Calculated properties

formula; case; method; magnetic moment [μ_B/atom]
corundum-type vanadium(III) oxide; (0001) face, 4.8 Å film; WC; 0.80